Relaxed structures from a DFT study of B on Si's site at the C core of the basal 90° Shockley partial in SiC (P63mc)

They can include metastable forms and reference structures, such as a clean host or a free molecule. Learned potentials proposed many of the starting structures, and made any amorphous part.

The defect in the dipole's cell (BC448Si447, charge -1), relaxed in r2SCAN:
896
Lattice="19.5304 -20.1947 -1.4829 17.7455 20.1947 1.5496 0 0 12.3107" pbc="T T T"
Si 5.391 -2.258 -0.074
C 19.105 -17.97 -0.036
Si 20.905 -17.348 -0.036
C 20.984 -15.452 -0.011
C 15.689 -15.425 -0.016
Si 17.463 -14.802 -0.01
Si 22.779 -14.83 -0.004
C 17.498 -12.908 0.012
C 22.815 -12.922 0.023
Si 15.735 -12.275 0.013
Si 21.042 -12.288 0.021
Si 26.389 -12.318 0.047
C 10.428 -10.416 0.023
C 15.734 -10.396 0.032
C 21.051 -10.391 0.04
Si 13.96 -9.776 0.032
Si 19.271 -9.76 0.041
Si 24.619 -9.749 0.05
C 8.646 -7.952 0.004
Si 10.414 -7.346 0.04
C 31.815 -5.316 0.027
Si 6.954 -4.808 -0.011
Si 28.18 -4.576 0.036
C 7.083 -2.941 0.02
C 33.739 -2.811 -0.009
C 28.17 -2.602 0.001
Si 31.971 -2.15 -0.024
C 26.399 -10.397 0.053
C 13.938 -7.899 0.05
C 19.248 -7.863 0.06
C 24.615 -7.831 0.065
C 29.974 -7.825 0.052
Si 15.691 -7.257 0.06
Si 21.02 -7.231 0.066
Si 26.399 -7.178 0.067
C 10.403 -5.501 0.065
C 15.64 -5.374 0.085
C 20.966 -5.339 0.088
C 26.383 -5.256 0.081
Si 12.125 -4.812 0.086
Si 17.386 -4.727 0.091
Si 22.735 -4.693 0.096
C 12.055 -2.932 0.139
C 17.271 -2.834 0.116
C 22.618 -2.799 0.126
Si 15.471 -2.218 0.126
Si 20.789 -2.187 0.12
Si 26.224 -2.075 0.133
C 20.574 -0.304 0.14
Si 18.766 0.323 0.13
Si 10.268 -2.414 0.178
C 15.251 -0.333 0.153
Si 13.418 0.276 0.2
Si 24.045 0.369 0.196
C 25.841 -0.22 0.301
C 9.873 -0.584 0.455
C 8.272 -0.68 1.115
C 29.622 -0.195 1.302
C 4.442 -2.874 1.447
B 7.923 -2.397 1.43
Si 2.728 -2.213 1.449
C 2.933 -0.317 1.41
Si 4.767 0.287 1.364
Si 31.413 0.386 1.423
C 4.94 2.182 1.43
Si 6.785 2.751 1.444
Si 18.248 -17.334 1.505
C 23.658 -15.472 1.532
C 18.329 -15.441 1.526
Si 14.833 -14.776 1.527
Si 20.112 -14.813 1.531
C 14.856 -12.894 1.549
Si 13.09 -12.27 1.55
Si 7.766 -7.344 1.537
C 7.778 -5.507 1.519
C 31.001 -2.759 1.528
Si 34.675 -2.185 1.523
Si 29.21 -2.051 1.499
C 34.882 -0.291 1.487
Si 36.688 0.332 1.498
C 31.587 2.275 1.497
Si 33.362 2.882 1.51
Si 28.166 3.021 1.525
C 6.822 4.67 1.496
C 28.178 4.868 1.54
Si 29.948 5.452 1.538
Si 10.43 10.437 1.544
C 15.803 12.31 1.53
C 21.105 12.287 1.533
Si 17.589 12.934 1.527
Si 22.88 12.9 1.536
Si 12.244 12.975 1.528
C 17.649 14.826 1.505
C 22.921 14.773 1.513
Si 14.103 15.485 1.502
Si 19.444 15.454 1.5
C 19.561 17.35 1.469
Si 17.82 17.995 1.468
C 20.151 -12.913 1.555
C 25.489 -12.947 1.578
Si 18.383 -12.283 1.555
Si 23.713 -12.298 1.568
C 13.086 -10.405 1.567
C 18.387 -10.394 1.575
C 23.725 -10.39 1.584
Si 11.31 -9.802 1.565
Si 16.611 -9.764 1.575
Si 21.942 -9.756 1.583
Si 27.292 -9.749 1.595
C 11.299 -7.943 1.575
C 16.586 -7.874 1.596
C 21.927 -7.851 1.602
C 27.296 -7.819 1.602
Si 13.048 -7.293 1.591
Si 18.348 -7.242 1.602
Si 23.706 -7.21 1.607
Si 29.08 -7.171 1.59
C 13.014 -5.423 1.618
C 18.292 -5.355 1.625
C 23.664 -5.311 1.628
C 29.093 -5.236 1.577
Si 9.513 -4.877 1.597
Si 14.743 -4.75 1.628
Si 20.049 -4.714 1.632
Si 30.927 -4.66 1.563
Si 25.444 -4.646 1.631
C 10.51 2.083 1.649
C 21.248 2.229 1.647
C 26.43 2.389 1.638
Si 12.299 2.764 1.648
Si 17.698 2.837 1.641
Si 22.986 2.877 1.646
C 12.236 4.671 1.605
C 17.614 4.726 1.612
C 22.921 4.76 1.611
Si 8.627 5.281 1.562
Si 14.019 5.33 1.604
Si 19.379 5.366 1.608
Si 24.663 5.432 1.596
C 8.636 7.218 1.556
C 13.992 7.239 1.579
C 19.34 7.259 1.584
C 24.643 7.301 1.577
C 29.953 7.32 1.558
Si 12.204 7.863 1.57
Si 17.559 7.881 1.579
Si 22.869 7.897 1.579
Si 28.179 7.924 1.562
C 12.207 9.778 1.551
C 17.552 9.772 1.557
C 22.857 9.766 1.562
Si 15.778 10.408 1.551
Si 21.092 10.402 1.556
Si 26.396 10.384 1.565
C 9.432 -3.047 1.655
C 14.641 -2.858 1.661
C 19.93 -2.821 1.656
C 25.35 -2.746 1.669
Si 12.848 -2.26 1.677
Si 18.119 -2.201 1.656
Si 23.484 -2.157 1.669
C 17.917 -0.316 1.67
C 23.217 -0.279 1.721
Si 16.1 0.308 1.683
Si 21.416 0.338 1.683
C 15.937 2.202 1.651
C 12.568 -0.376 1.763
Si 10.681 0.177 1.888
Si 26.623 0.544 1.883
Si 7.497 0.146 2.72
Si 28.833 0.548 2.805
C 7.077 -2.938 2.89
Si 5.386 -2.257 2.946
C 5.617 -0.361 2.875
C 19.105 -17.97 3.042
Si 20.905 -17.348 3.042
Si 6.951 -4.805 3.019
C 32.239 -0.263 2.976
Si 2.079 0.319 2.957
Si 34.039 0.349 3.02
C 7.689 2.083 2.965
C 2.243 2.213 2.981
C 34.206 2.239 3.047
C 29.009 2.394 3.041
Si 4.061 2.821 2.976
Si 30.768 2.943 3.043
Si 5.933 5.326 3.035
C 14.979 14.841 3.044
C 20.294 14.809 3.044
Si 22.08 15.431 3.04
Si 16.785 15.466 3.039
C 16.9 17.364 3.013
C 20.985 -15.452 3.067
C 15.689 -15.424 3.062
Si 17.463 -14.802 3.068
Si 22.779 -14.83 3.074
C 17.498 -12.908 3.09
C 22.815 -12.922 3.101
Si 15.735 -12.275 3.091
Si 21.042 -12.288 3.098
Si 26.389 -12.318 3.124
C 10.428 -10.415 3.1
C 15.734 -10.396 3.11
C 21.051 -10.391 3.118
C 26.399 -10.397 3.13
Si 13.96 -9.776 3.11
Si 19.271 -9.76 3.118
Si 24.619 -9.749 3.127
C 8.647 -7.952 3.082
C 13.938 -7.899 3.128
C 19.248 -7.863 3.138
C 24.615 -7.831 3.143
C 29.974 -7.825 3.13
Si 10.413 -7.343 3.109
Si 15.691 -7.256 3.137
Si 21.02 -7.231 3.144
Si 26.399 -7.178 3.144
C 10.403 -5.497 3.129
C 31.815 -5.316 3.104
Si 28.18 -4.576 3.114
C 33.739 -2.811 3.069
C 28.17 -2.602 3.079
Si 31.971 -2.15 3.054
Si 9.538 2.681 3.138
C 9.527 4.623 3.119
C 14.935 4.71 3.149
C 25.545 4.831 3.136
C 30.812 4.816 3.071
Si 11.318 5.293 3.134
Si 16.708 5.353 3.145
Si 22.03 5.383 3.145
Si 27.3 5.467 3.09
C 11.31 7.219 3.111
C 16.672 7.252 3.121
C 21.996 7.268 3.122
C 27.295 7.326 3.099
Si 9.531 7.863 3.095
Si 14.885 7.872 3.115
Si 20.221 7.886 3.119
Si 25.519 7.915 3.112
C 9.537 9.788 3.084
C 14.883 9.773 3.093
C 20.21 9.769 3.098
C 25.511 9.773 3.105
Si 13.106 10.416 3.087
Si 18.441 10.406 3.092
Si 23.738 10.39 3.098
C 13.128 12.329 3.07
C 18.461 12.301 3.069
C 23.74 12.258 3.078
Si 14.923 12.945 3.065
Si 20.24 12.923 3.067
C 15.64 -5.374 3.162
C 20.966 -5.339 3.166
C 26.383 -5.256 3.159
Si 12.125 -4.812 3.156
Si 17.386 -4.726 3.168
Si 22.735 -4.693 3.173
C 12.056 -2.931 3.199
C 17.271 -2.834 3.193
C 22.618 -2.799 3.204
Si 10.273 -2.409 3.198
Si 15.47 -2.218 3.2
Si 20.789 -2.187 3.198
Si 26.224 -2.075 3.21
C 15.25 -0.333 3.23
C 20.574 -0.304 3.217
Si 18.766 0.323 3.207
C 13.244 2.171 3.2
C 18.604 2.215 3.184
C 23.866 2.259 3.191
Si 15.016 2.817 3.184
Si 20.355 2.851 3.18
Si 25.569 2.97 3.175
C 20.275 4.737 3.151
Si 13.417 0.277 3.274
Si 24.045 0.369 3.274
C 25.841 -0.22 3.379
C 9.887 -0.568 3.53
C 8.306 -0.555 4.186
C 29.622 -0.195 4.38
Si 4.767 0.286 4.436
C 4.459 -2.874 4.511
Si 7.885 -2.394 4.473
Si 2.734 -2.215 4.52
C 2.935 -0.318 4.488
Si 31.413 0.386 4.501
C 4.94 2.181 4.507
Si 6.785 2.753 4.51
C 19.561 17.35 4.545
Si 17.82 17.995 4.546
C 18.009 19.892 4.52
Si 18.248 -17.334 4.583
C 23.658 -15.473 4.609
C 18.329 -15.441 4.604
Si 14.833 -14.776 4.604
Si 20.112 -14.814 4.609
C 14.856 -12.893 4.626
C 20.151 -12.913 4.633
Si 13.09 -12.269 4.627
Si 18.383 -12.283 4.633
Si 23.713 -12.298 4.645
C 13.086 -10.404 4.644
Si 11.31 -9.801 4.641
C 11.298 -7.94 4.65
Si 7.766 -7.337 4.609
C 7.777 -5.484 4.589
Si 30.927 -4.66 4.64
C 31.001 -2.759 4.606
Si 34.676 -2.185 4.601
Si 29.21 -2.051 4.577
C 34.882 -0.291 4.565
Si 36.688 0.332 4.576
C 31.587 2.275 4.574
Si 33.362 2.882 4.588
Si 28.166 3.021 4.602
C 6.822 4.671 4.572
C 28.178 4.868 4.618
Si 8.627 5.282 4.639
Si 29.948 5.452 4.615
C 8.636 7.218 4.633
C 29.953 7.32 4.636
Si 12.204 7.863 4.648
Si 28.179 7.924 4.639
C 12.207 9.778 4.629
C 17.552 9.772 4.635
C 22.857 9.767 4.64
Si 10.43 10.438 4.622
Si 15.778 10.408 4.628
Si 21.092 10.402 4.633
Si 26.396 10.385 4.643
C 15.803 12.31 4.607
C 21.105 12.287 4.611
Si 17.589 12.934 4.604
Si 22.88 12.9 4.61
Si 12.244 12.975 4.606
C 17.649 14.826 4.582
C 22.92 14.774 4.585
Si 14.103 15.485 4.58
Si 19.443 15.454 4.576
C 25.489 -12.948 4.655
C 18.387 -10.394 4.653
C 23.725 -10.39 4.662
Si 16.611 -9.763 4.653
Si 21.942 -9.756 4.661
Si 27.291 -9.749 4.673
C 16.585 -7.874 4.673
C 21.927 -7.851 4.68
C 27.296 -7.819 4.68
Si 13.048 -7.293 4.667
Si 18.348 -7.242 4.68
Si 23.706 -7.21 4.685
Si 29.081 -7.171 4.668
C 13.012 -5.421 4.693
C 18.291 -5.354 4.703
C 23.664 -5.311 4.706
C 29.094 -5.236 4.654
Si 9.538 -4.906 4.673
Si 14.743 -4.75 4.704
Si 20.049 -4.714 4.709
Si 25.444 -4.646 4.709
C 9.555 -3.081 4.739
C 14.639 -2.858 4.735
C 19.93 -2.821 4.733
C 25.35 -2.746 4.747
Si 12.846 -2.261 4.748
Si 18.119 -2.201 4.733
Si 23.484 -2.157 4.747
C 17.917 -0.316 4.748
C 10.509 2.085 4.727
C 15.937 2.202 4.728
C 21.248 2.229 4.724
C 26.43 2.389 4.716
Si 12.3 2.766 4.726
Si 17.698 2.837 4.718
Si 22.986 2.877 4.723
C 12.237 4.672 4.683
C 17.614 4.726 4.69
C 22.921 4.76 4.688
Si 14.019 5.33 4.682
Si 19.379 5.366 4.685
Si 24.663 5.432 4.674
C 13.992 7.24 4.657
C 19.34 7.258 4.661
C 24.643 7.301 4.655
Si 17.559 7.881 4.656
Si 22.869 7.897 4.657
C 12.571 -0.377 4.84
C 23.217 -0.279 4.799
Si 16.1 0.308 4.76
Si 21.416 0.338 4.76
Si 10.696 0.182 4.968
Si 26.623 0.544 4.961
Si 7.497 0.199 5.819
Si 28.833 0.548 5.883
Si 5.342 -2.255 6.045
C 5.622 -0.36 5.952
Si 2.08 0.318 6.034
C 7.687 2.102 6.047
C 19.105 -17.97 6.119
Si 20.906 -17.348 6.119
C 20.985 -15.452 6.144
C 15.689 -15.424 6.139
Si 17.463 -14.802 6.146
Si 6.939 -4.846 6.115
C 7.017 -2.977 6.058
C 33.74 -2.811 6.147
Si 31.972 -2.15 6.131
C 32.239 -0.263 6.054
Si 34.039 0.349 6.098
C 2.243 2.212 6.059
C 34.207 2.239 6.124
C 29.009 2.394 6.119
Si 4.061 2.821 6.053
Si 30.768 2.944 6.121
C 30.812 4.816 6.149
Si 5.933 5.326 6.112
C 13.129 12.329 6.147
C 18.461 12.301 6.147
Si 14.923 12.945 6.143
Si 20.24 12.923 6.144
C 14.979 14.842 6.122
C 20.296 14.81 6.12
Si 22.083 15.429 6.112
Si 16.785 15.466 6.117
C 16.9 17.364 6.091
Si 22.779 -14.83 6.152
C 17.498 -12.908 6.168
C 22.815 -12.922 6.178
Si 15.735 -12.275 6.169
Si 21.042 -12.288 6.176
Si 26.389 -12.318 6.202
C 10.427 -10.413 6.177
C 15.734 -10.396 6.187
C 21.051 -10.391 6.195
C 26.399 -10.398 6.208
Si 13.96 -9.776 6.187
Si 19.271 -9.76 6.196
Si 24.619 -9.749 6.205
C 8.645 -7.947 6.157
C 13.937 -7.898 6.205
C 19.248 -7.863 6.216
C 24.615 -7.831 6.221
C 29.974 -7.825 6.207
Si 10.416 -7.35 6.189
Si 15.691 -7.256 6.214
Si 21.02 -7.231 6.222
Si 26.399 -7.178 6.222
C 10.409 -5.505 6.213
C 15.64 -5.373 6.239
C 20.965 -5.339 6.244
C 26.383 -5.256 6.236
C 31.815 -5.316 6.182
Si 12.132 -4.815 6.237
Si 17.386 -4.726 6.245
Si 28.18 -4.576 6.192
C 28.17 -2.602 6.156
Si 9.543 2.688 6.218
C 9.528 4.626 6.197
C 14.935 4.71 6.227
C 20.275 4.737 6.229
C 25.545 4.831 6.213
Si 11.319 5.294 6.212
Si 16.708 5.353 6.223
Si 22.03 5.383 6.223
Si 27.3 5.468 6.168
C 11.311 7.22 6.189
C 16.672 7.252 6.199
C 21.996 7.268 6.199
C 27.294 7.327 6.177
Si 9.531 7.863 6.173
Si 14.885 7.873 6.193
Si 20.221 7.886 6.196
Si 25.519 7.915 6.189
C 9.537 9.788 6.161
C 14.883 9.773 6.171
C 20.209 9.769 6.175
C 25.511 9.774 6.183
Si 13.106 10.416 6.165
Si 18.441 10.406 6.169
Si 23.739 10.391 6.175
C 23.74 12.262 6.155
Si 22.735 -4.693 6.251
C 12.078 -2.932 6.285
C 17.27 -2.834 6.269
C 22.618 -2.8 6.281
Si 10.311 -2.406 6.303
Si 15.47 -2.219 6.277
Si 20.788 -2.187 6.275
Si 26.224 -2.075 6.288
C 15.251 -0.333 6.307
C 20.574 -0.304 6.295
Si 18.765 0.322 6.285
C 13.244 2.17 6.277
C 18.604 2.215 6.262
C 23.866 2.26 6.269
Si 15.016 2.816 6.262
Si 20.355 2.851 6.258
Si 25.569 2.971 6.253
Si 13.42 0.276 6.353
Si 24.045 0.369 6.352
C 25.841 -0.22 6.457
C 9.895 -0.572 6.608
C 8.308 -0.558 7.258
C 29.622 -0.195 7.457
Si 4.766 0.288 7.519
C 4.446 -2.874 7.603
Si 7.889 -2.392 7.596
Si 2.724 -2.214 7.605
C 2.935 -0.318 7.566
C 34.883 -0.291 7.642
Si 31.413 0.386 7.579
C 4.941 2.182 7.585
Si 6.782 2.761 7.595
C 19.566 17.35 7.621
Si 17.822 17.995 7.622
C 18.01 19.891 7.597
Si 18.248 -17.334 7.66
C 23.659 -15.473 7.687
C 18.329 -15.441 7.681
Si 14.833 -14.776 7.682
Si 20.112 -14.813 7.687
C 14.856 -12.894 7.704
C 20.151 -12.913 7.71
C 25.489 -12.949 7.734
Si 13.09 -12.27 7.705
Si 18.383 -12.283 7.711
Si 23.714 -12.298 7.723
C 13.086 -10.404 7.722
C 18.387 -10.394 7.73
C 23.725 -10.39 7.739
Si 11.31 -9.803 7.72
Si 16.611 -9.763 7.731
Si 21.942 -9.756 7.739
C 11.299 -7.943 7.73
Si 7.766 -7.343 7.692
Si 13.049 -7.294 7.746
Si 29.081 -7.171 7.745
C 7.778 -5.491 7.675
C 29.094 -5.236 7.732
Si 30.927 -4.66 7.718
C 31.001 -2.759 7.684
Si 34.677 -2.185 7.679
Si 29.21 -2.051 7.655
Si 36.689 0.332 7.654
C 31.587 2.275 7.652
Si 33.362 2.882 7.665
Si 28.166 3.021 7.68
C 6.822 4.674 7.651
C 28.178 4.869 7.695
Si 8.627 5.283 7.718
Si 29.948 5.452 7.693
C 8.637 7.219 7.711
C 13.992 7.24 7.735
C 19.34 7.258 7.739
C 24.643 7.301 7.733
C 29.953 7.321 7.713
Si 12.204 7.863 7.726
Si 17.559 7.88 7.734
Si 22.869 7.897 7.734
Si 28.179 7.925 7.717
C 12.207 9.778 7.706
C 17.552 9.772 7.712
C 22.857 9.767 7.717
Si 10.43 10.438 7.7
Si 15.778 10.408 7.706
Si 21.091 10.4 7.711
Si 26.395 10.386 7.719
C 15.803 12.31 7.685
C 21.102 12.285 7.688
Si 17.589 12.933 7.682
Si 22.875 12.892 7.688
Si 12.244 12.975 7.684
C 17.65 14.826 7.66
C 22.911 14.765 7.664
Si 14.104 15.485 7.658
Si 19.445 15.454 7.654
Si 27.292 -9.749 7.75
C 16.585 -7.874 7.751
C 21.927 -7.851 7.757
C 27.296 -7.819 7.757
Si 18.348 -7.242 7.758
Si 23.706 -7.21 7.763
C 13.015 -5.422 7.773
C 18.291 -5.354 7.781
C 23.664 -5.311 7.783
Si 9.54 -4.914 7.754
Si 14.746 -4.75 7.783
Si 20.049 -4.714 7.787
Si 25.444 -4.646 7.787
C 9.557 -3.086 7.817
C 14.646 -2.859 7.816
C 19.929 -2.821 7.811
C 25.35 -2.746 7.824
Si 12.859 -2.26 7.835
Si 18.117 -2.201 7.811
Si 23.484 -2.157 7.825
C 17.916 -0.316 7.826
Si 16.1 0.308 7.838
Si 21.416 0.338 7.838
C 10.51 2.085 7.806
C 15.936 2.202 7.806
C 21.248 2.229 7.802
C 26.43 2.389 7.794
Si 12.301 2.766 7.804
Si 17.698 2.837 7.796
Si 22.986 2.877 7.801
C 12.237 4.672 7.761
C 17.614 4.726 7.767
C 22.921 4.761 7.766
Si 14.019 5.33 7.76
Si 19.378 5.366 7.763
Si 24.663 5.432 7.751
C 12.575 -0.377 7.919
C 23.217 -0.279 7.877
Si 26.623 0.544 8.038
Si 10.699 0.182 8.05
Si 7.497 0.199 8.909
C 5.622 -0.36 9.032
Si 28.833 0.548 8.961
Si 5.344 -2.256 9.137
C 32.239 -0.263 9.131
Si 2.08 0.318 9.114
C 7.687 2.101 9.126
C 2.244 2.212 9.137
Si 4.061 2.821 9.133
C 19.105 -17.97 9.197
Si 20.905 -17.348 9.197
C 20.985 -15.452 9.222
C 15.689 -15.424 9.217
Si 17.463 -14.802 9.223
Si 22.779 -14.83 9.23
C 17.498 -12.908 9.245
Si 15.735 -12.275 9.246
C 8.645 -7.948 9.239
Si 6.939 -4.846 9.205
C 7.019 -2.977 9.162
C 33.74 -2.811 9.224
C 28.17 -2.602 9.234
Si 31.972 -2.15 9.209
Si 34.039 0.349 9.176
C 34.207 2.239 9.202
C 29.009 2.394 9.197
Si 30.768 2.944 9.199
C 30.812 4.817 9.226
Si 5.934 5.325 9.193
Si 27.3 5.468 9.245
C 9.537 9.788 9.239
C 14.883 9.773 9.249
Si 13.106 10.417 9.242
Si 18.44 10.405 9.247
C 13.129 12.329 9.225
C 18.46 12.3 9.225
C 23.739 12.261 9.234
Si 14.924 12.945 9.221
Si 20.239 12.921 9.223
C 14.98 14.842 9.2
C 20.294 14.808 9.199
Si 22.078 15.425 9.196
Si 16.786 15.466 9.195
C 16.903 17.364 9.169
C 22.815 -12.922 9.256
Si 21.042 -12.288 9.254
Si 26.39 -12.318 9.28
C 10.427 -10.414 9.256
C 15.734 -10.396 9.265
C 21.051 -10.391 9.273
C 26.399 -10.397 9.286
Si 13.96 -9.776 9.265
Si 19.271 -9.76 9.274
Si 24.619 -9.749 9.283
C 13.937 -7.899 9.284
C 19.248 -7.863 9.293
C 24.615 -7.831 9.298
C 29.974 -7.825 9.285
Si 10.417 -7.352 9.27
Si 15.691 -7.256 9.293
Si 21.02 -7.231 9.299
Si 26.399 -7.178 9.3
C 10.41 -5.507 9.292
C 15.64 -5.374 9.319
C 20.965 -5.339 9.321
C 26.383 -5.256 9.314
C 31.815 -5.316 9.26
Si 12.133 -4.816 9.317
Si 17.386 -4.727 9.324
Si 22.735 -4.693 9.329
Si 28.18 -4.576 9.269
C 17.271 -2.834 9.349
C 18.604 2.215 9.339
C 23.866 2.26 9.346
Si 9.544 2.686 9.298
Si 15.015 2.816 9.34
Si 20.355 2.851 9.336
Si 25.569 2.971 9.33
C 9.528 4.625 9.275
C 14.935 4.71 9.305
C 20.275 4.738 9.307
C 25.545 4.831 9.291
Si 11.319 5.294 9.29
Si 16.708 5.353 9.301
Si 22.03 5.383 9.301
C 11.311 7.22 9.267
C 16.672 7.252 9.276
C 21.996 7.268 9.277
C 27.295 7.327 9.254
Si 9.531 7.863 9.251
Si 14.885 7.872 9.27
Si 20.22 7.885 9.274
Si 25.52 7.916 9.267
C 20.209 9.768 9.253
C 25.511 9.775 9.26
Si 23.738 10.39 9.253
C 12.079 -2.933 9.364
C 22.618 -2.8 9.359
Si 10.312 -2.408 9.389
Si 15.47 -2.219 9.36
Si 20.788 -2.187 9.353
Si 26.224 -2.075 9.366
C 15.251 -0.334 9.387
C 20.574 -0.304 9.373
Si 13.419 0.275 9.434
Si 18.765 0.322 9.363
Si 24.045 0.369 9.429
C 13.243 2.17 9.356
C 25.841 -0.22 9.534
C 9.896 -0.575 9.684
C 8.311 -0.564 10.337
C 29.622 -0.195 10.535
C 2.936 -0.319 10.644
Si 4.768 0.286 10.603
Si 18.248 -17.334 10.738
C 4.463 -2.873 10.696
Si 7.89 -2.397 10.719
Si 2.736 -2.215 10.691
Si 29.21 -2.051 10.732
C 34.882 -0.291 10.72
Si 36.689 0.332 10.732
Si 31.413 0.386 10.656
C 4.941 2.181 10.664
C 31.587 2.275 10.73
Si 6.785 2.75 10.681
Si 33.362 2.882 10.743
C 6.823 4.668 10.731
C 17.65 14.826 10.738
C 22.912 14.765 10.744
Si 14.104 15.485 10.735
Si 19.445 15.454 10.734
C 19.567 17.35 10.706
Si 17.823 17.995 10.704
C 18.011 19.891 10.675
C 23.658 -15.473 10.765
C 18.329 -15.441 10.759
Si 14.833 -14.776 10.76
Si 20.112 -14.813 10.764
C 14.856 -12.894 10.781
C 20.151 -12.913 10.788
C 25.489 -12.948 10.811
Si 13.09 -12.27 10.783
Si 18.383 -12.283 10.788
Si 23.713 -12.298 10.801
C 13.086 -10.404 10.8
C 18.387 -10.394 10.808
C 23.725 -10.39 10.817
Si 11.31 -9.802 10.799
Si 16.611 -9.763 10.809
Si 21.942 -9.756 10.816
Si 27.292 -9.749 10.828
C 11.298 -7.942 10.81
C 16.585 -7.874 10.829
C 21.927 -7.851 10.835
C 27.296 -7.819 10.835
Si 7.765 -7.338 10.775
Si 13.048 -7.293 10.825
Si 18.348 -7.242 10.835
Si 23.706 -7.21 10.84
Si 29.081 -7.171 10.823
C 7.777 -5.486 10.76
C 29.094 -5.235 10.81
Si 9.539 -4.912 10.835
Si 30.927 -4.66 10.796
C 31.001 -2.759 10.761
Si 34.676 -2.185 10.756
Si 28.166 3.021 10.758
C 12.236 4.671 10.838
C 17.614 4.726 10.845
C 22.921 4.76 10.844
C 28.178 4.869 10.773
Si 8.627 5.282 10.797
Si 14.019 5.329 10.837
Si 19.379 5.366 10.841
Si 24.663 5.432 10.829
Si 29.948 5.452 10.771
C 8.636 7.218 10.789
C 13.992 7.239 10.812
C 19.34 7.258 10.817
C 24.643 7.301 10.81
C 29.953 7.321 10.791
Si 12.204 7.863 10.804
Si 17.559 7.88 10.812
Si 22.869 7.897 10.812
Si 28.179 7.925 10.795
C 12.207 9.778 10.784
C 17.552 9.772 10.79
C 22.857 9.767 10.795
Si 10.43 10.438 10.777
Si 15.778 10.408 10.784
Si 21.091 10.4 10.789
Si 26.395 10.386 10.799
C 15.803 12.31 10.763
C 21.102 12.285 10.766
Si 17.589 12.934 10.76
Si 22.875 12.892 10.768
Si 12.244 12.975 10.761
C 13.013 -5.422 10.853
C 18.291 -5.355 10.858
C 23.664 -5.311 10.861
Si 14.743 -4.75 10.863
Si 20.049 -4.714 10.865
Si 25.444 -4.646 10.864
C 9.561 -3.088 10.894
C 14.64 -2.859 10.897
C 19.93 -2.821 10.889
C 25.35 -2.746 10.902
Si 12.846 -2.262 10.922
Si 18.119 -2.201 10.889
Si 23.484 -2.157 10.902
C 17.917 -0.316 10.903
Si 16.1 0.308 10.917
Si 21.416 0.338 10.916
C 10.508 2.08 10.885
C 15.937 2.202 10.884
C 21.248 2.229 10.88
C 26.43 2.389 10.871
Si 12.298 2.763 10.882
Si 17.698 2.837 10.874
Si 22.986 2.877 10.879
C 12.57 -0.378 10.999
C 23.217 -0.279 10.954
Si 10.687 0.172 11.137
Si 26.623 0.544 11.116
Si 7.506 0.163 12.01
Si 28.833 0.548 12.038
C 5.621 -0.359 12.111
C 32.239 -0.263 12.209
Si 2.08 0.319 12.191
C 7.692 2.083 12.212
C 2.243 2.213 12.214
Si 4.061 2.821 12.211
C 16.9 17.364 12.246
Si 34.039 0.349 12.253
C 34.206 2.239 12.279
C 29.009 2.394 12.274
Si 30.768 2.943 12.276
C 30.812 4.816 12.304
Si 5.933 5.325 12.27
Si 27.3 5.467 12.323
C 11.311 7.219 12.344
C 27.295 7.327 12.332
Si 9.531 7.863 12.329
Si 14.885 7.872 12.348
Si 25.519 7.915 12.345
C 9.537 9.788 12.317
C 14.883 9.773 12.326
C 20.209 9.769 12.331
C 25.511 9.773 12.338
Si 13.106 10.416 12.32
Si 18.441 10.406 12.325
Si 23.739 10.391 12.332
C 13.129 12.329 12.303
C 18.461 12.301 12.303
C 23.74 12.261 12.312
Si 14.923 12.945 12.298
Si 20.24 12.923 12.302
C 14.979 14.842 12.277
C 20.297 14.81 12.278
Si 22.085 15.429 12.28
Si 16.785 15.466 12.273
C 13.244 2.17 12.433
C 18.604 2.215 12.417
C 23.866 2.26 12.424
Si 9.542 2.682 12.376
Si 15.015 2.816 12.418
Si 20.355 2.851 12.414
Si 25.569 2.971 12.408
C 9.528 4.623 12.353
C 14.935 4.71 12.383
C 20.275 4.738 12.384
C 25.545 4.831 12.369
Si 11.318 5.293 12.367
Si 16.708 5.353 12.379
Si 22.03 5.383 12.378
C 16.672 7.252 12.354
C 21.996 7.268 12.355
Si 20.221 7.886 12.352
C 18.009 19.892 13.752
